Calculated properties

Formula  Method  Remark  Result
N_S in freestanding 1L MoS2 (2H phase, biaxial strain ε = −2%)  r²SCAN+rVV10  a lower bound, as the guest's own compounds aren't counted; not checked against measurements  E_f (q = 0, Mo-rich, μ_N from N2 gas) 0.38 eV; E_f (q = 0, S-rich, μ_N from N2 gas) 1.75 eV
Se on W's site in free-standing monolayer WSe2 (2H) under 2% biaxial tension  HSE06  not checked against measurements  formation energy when neutral (from solid Se and bcc W) 4.85 eV; formation energy of the neutral defect under W-rich conditions 5.81 eV; formation energy of the neutral defect under Se-rich conditions 2.95 eV
(Fe_WV_S) pair in suspended monolayer 2H-WS2  HSE06  a hybrid suits the metal reservoir poorly; a lower bound, as the guest's own compounds aren't counted; not checked against measurements  formation energy in charge state 0, W-rich conditions, with Fe in equilibrium with bcc Fe 4.07 eV; formation energy in charge state 0, S-rich conditions, with Fe in equilibrium with bcc Fe 2.70 eV
Rh-for-Mo substitution in a freestanding 2H-phase MoTe2 monolayer  r²SCAN+rVV10  not checked against measurements  formation energy of the uncharged defect relative to face-centred cubic rhodium and body-centred cubic molybdenum 1.23 eV
single V atom substituted for Mo in free-standing monolayer 2H-MoSe2  r²SCAN+rVV10  not checked against measurements  neutral formation energy from bcc V and bcc Mo 0.16 eV
complex of substitutional C_B and a neighboring H adatom in an isolated h-BN monolayer  rev-vdW-DF2  a lower bound, as the guest's own compounds aren't counted; not checked against measurements  charge-neutral formation energy, B-rich limit, C from graphite, H from the H2 molecule 3.09 eV; charge-neutral formation energy, N-rich limit, C from graphite, H from the H2 molecule 0.54 eV